Simulation summary

| Compound | Symmetry | Functional | Remark | Formation energy [eV per atom] |
|---|---|---|---|---|
| TaNb₂B₆ | R-3m | PET-OMAD-S (machine-learned potential) | - | -0.77 |
| ordered Sc₀.₅Al₀.₅N | R3m | PET-OMAD-S (machine-learned potential) | - | -1.50 |
| Sc₄Ag₃Rh | Im-3m | DFT (LDA) | - | -0.47 |
| ZnIn₂Se₄ | I-4 | PET-OMAD-S (machine-learned potential) | - | -0.56 |
| ordered InP₀.₅Sb₀.₅ | R3m | DFT-PBE | - | -0.14 |
| B₂NP | Cm | DFT (LDA) | - | -0.63 |
| B₄P₃N | P-43m | DFT (LDA) | - | -0.42 |
| cubic perovskite CsMgF₃ | - | PET-MAD-S 1.6+D3(BJ) (machine-learned potential) | - | -3.52 |
| LaYNb₂O₈ | C2 | rSCAN | doubtful: it includes the strain energy of another functional's geometry | -3.39 |
| LuAuGe | P6₃mc | MACE-MPA-0 (machine-learned potential) | - | -0.79 |
| TaHfC₂ | P4/mmm | DFT-PBEsol | - | -0.86 |
| W2RhAl5 | P4/mmm | DFT-PBEsol | - | -0.11 |